Calculated properties

Within HSE06+D3(BJ), RhSb3Se4S4 (C2/m) is found to have a D(E) averaged from about 0.4 eV below to about 0.4 eV above EF of 0.307 states/eV per atom.

Within SCAN, O replacing P (O_{P}) (site 2 of 6) in GaB5P6 (P3m1) (doped with 16.7% oxygen) is found to have a D(E) averaged from about 0.4 eV below to about 0.4 eV above EF of 0.123 states/eV per atom.

TaNb2W5 (Cmcm) was studied in PBEsol, where its D(E) averaged from about 0.4 eV below to about 0.4 eV above EF equals 0.513 states/eV per atom.

SrNiSi2 (R-3m) was studied in AM05, where its D(E) averaged from about 0.4 eV below to about 0.4 eV above EF equals 0.377 states/eV per atom.

PdAl2 (Fm-3m) was studied in r2SCAN+D3(BJ)-ATM, where its D(E) averaged from about 0.4 eV below to about 0.4 eV above EF equals 0.376 states/eV per atom.

Within PBEsol, Pt3AgCu2Al2 (Pmmm) is found to have a D(E) averaged from about 0.4 eV below to about 0.4 eV above EF of 0.250 states/eV per atom.

Neutral antisite Ga on the La sublattice (Ga_{La}) in La4AgGa (P4/mcc) (supercell of 24 atoms) was studied in r2SCAN, where its D(E) averaged from about 0.4 eV below to about 0.4 eV above EF equals 1.125 states/eV per atom.

Within WC, Sc replacing W (Sc_{W}) in WP2 (C2/m) (doped with 25% scandium) (remark: doubtful: the average over energy may be far from the value at the Fermi level itself, and can even change the other way) is found to have a D(E) averaged from about 0.4 eV below to about 0.4 eV above EF of 0.292 states/eV per atom.

Within LDA, Co replacing Cu (Co_{Cu}) in ordered CuGa0.5Al1.5 (P-4m2) (1 out of 8) is found to have a D(E) averaged from about 0.4 eV below to about 0.4 eV above EF of 0.341 states/eV per atom.

Pd2Ge (P31m) was studied in r2SCAN+D3(BJ)+SOC, where its D(E) averaged from about 0.4 eV below to about 0.4 eV above EF equals 0.240 states/eV per atom.

Within PBEsol, Cu replacing Fe (Cu_{Fe}) (8-fold site) in ordered Fe3Sn0.5Si0.5 (P4/mmm) (1 out of 24) is found to have a D(E) averaged from about 0.4 eV below to about 0.4 eV above EF of 0.861 states/eV per atom, a spin polarisation in the vicinity of the Fermi level of -21.08 %, a total magnetization of the cell of 41.77 μ_B and a max. atomic spin moment ms of 2.668 μ_B.

Within HSE06, Sn replacing Si (Sn_{Si}) (next to 2 Co, 2 Ni and 6 Si) in RuCo2Ni2Si10 (I4/mmm) (doped with 5% tin) (remark: doubtful: the cells may differ in a second way, such as a distortion that only some of them made, so their differences needn't come from the stated change) is found to have a D(E) averaged from about 0.4 eV below to about 0.4 eV above EF of 0.229 states/eV per atom.